## Ni3ZnGa3 (R-3m)
r²SCAN results
real permittivity ε′ at 633 nm: -3.2
imaginary part of the dielectric function at 633 nm: 8.7

## Na4TlRh3O8 (R-3m)
r²SCAN results
n(O 2p) per atom summed over filled states: 5.0
centre of gravity of the occupied O 2p states with respect to the top of the valence band: -3.91 eV

## MgH2P2O6·4H2O (P-1)
HSE results
calculated E_g: 7.13 eV

## Ba5SbP2 (I4/mcm)
HSE results
calculated E_g: 0.08 eV

## CrRh5Pt2 (I4/mmm)
r²SCAN results
μ_Cr: 2.52 μB
μ_Pt: -0.21 μB

## Sr4Mn2O7 (P21/c)
HSE results
largest absolute integrated magnetization in any Mn atomic sphere: 3.16 μB

## SrCa4InAl5 (P-6m2)
r²SCAN results
λ_dip (reflectance): 670 nm
reflectivity at the bottom of the spectral dip: 53 %

## Ti2WSi2 (P4/mbm)
r²SCAN results
DOS at the Fermi level (SOC included): 0.30 per eV per atom
binding energy per atom relative to free atoms (SOC included): 5.93 eV per atom

## scheelite-type RbTcO4
r²SCAN results
n(Rb 4p) per atom summed over filled states: 6.0
centre of gravity of the occupied Rb 4p states with respect to the top of the valence band: -7.44 eV
n(Tc 4d) per atom summed over filled states: 4.2
centre of gravity of the occupied Tc 4d states with respect to the top of the valence band: -3.86 eV
n(O 2p) per atom summed over filled states: 4.7
centre of gravity of the occupied O 2p states with respect to the top of the valence band: -1.49 eV

## Ta2Cu (I4/mmm)
r²SCAN results
shortest Cu–Cu distance: 2.77 Å
shortest Ta–Ta distance: 2.77 Å

## InSe3 (P1)
r2SCAN+rVV10 results
shear modulus G: 9.4 GPa
E: 24.4 GPa
Poisson coefficient: 0.30
volumetric mass density: 5.05 g/cc
bulk modulus −V(∂P/∂V): 19.9 GPa
universal anisotropy: 3.4

## Sc2Cl3 (C2/m)
r2SCAN+rVV10 results
mean net atomic charge of Sc from Bader analysis: 1.14 e
mean net atomic charge of Cl from Bader analysis: -0.76 e

## Rb3SiF7 (P4/mbm)
r²SCAN results
elastic constant C11: 39.2 GPa
elastic constant C12: 28.3 GPa
elastic constant C13: 23.0 GPa
elastic constant C33: 63.6 GPa
elastic constant C44: 21.3 GPa
elastic constant C66: 21.0 GPa

## Ba6RhF (C2/m)
r2SCAN+rVV10 results
magnetization: 0.028 T
spin polarization at the Fermi level: -1 %

## SrIr4Ga6 (P-6m2)
r²SCAN results
mean net atomic charge of Sr from Bader analysis: 1.38 e
mean net atomic charge of Ir from Bader analysis: -1.20 e
mean net atomic charge of Ga from Bader analysis: 0.57 e

## Ba3ScRhO6 (R-3c)
r²SCAN results
band gap pressure coefficient: 15.7 meV/GPa
calculated derivative of the band gap with respect to ln V: -1.80 eV
calculated direct-gap volume deformation potential a_V: -1.99 eV
bulk modulus −V(∂P/∂V): 115 GPa